Calculated properties

Al3NP2 [P3m1], under an applied pressure of 5 GPa | HSE06 | volume strain ε_V -4.203 %
Pd3Se2 [R32], at 10 GPa | r2SCAN | volume strain ε_V -7.864 %
Al3As2Sb [I-4m2], under an applied pressure of 2 GPa | r2SCAN | volume strain ε_V -2.727 %
TiPtS2Se2 [P-3m1], under an applied pressure of 1.5 GPa | r2SCAN+D3(BJ) | volume strain ε_V -3.914 %
AgCd2InS4 [I-42m], under an applied pressure of 3 GPa | HSE06 | volume strain ε_V -4.565 %
Co2NiCu3Sn6 [R-3], under an applied pressure of 8 GPa | r2SCAN | volume strain ε_V -6.068 %
AlN [P42/mnm], at 6 GPa | r2SCAN | volume strain ε_V -2.829 %
ordered Zr0.75Ti0.25S2 [R-3m], under an applied pressure of 8 GPa | r2SCAN+D3(BJ) | volume strain ε_V -13.21 %
Cs2GeF2Cl4 [I4/mmm], under an applied pressure of 2 GPa | r2SCAN | volume strain ε_V -11.32 %
gurimite (barium orthovanadate), under an applied pressure of 8 GPa | r2SCAN | volume strain ε_V -8.007 %
Sr4SbPBr2 [I-4m2], under an applied pressure of 4 GPa | r2SCAN | volume strain ε_V -10.42 %
ordered MgSe0.5Te0.5 [P3m1], under an applied pressure of 1.5 GPa | r2SCAN | volume strain ε_V -3.237 %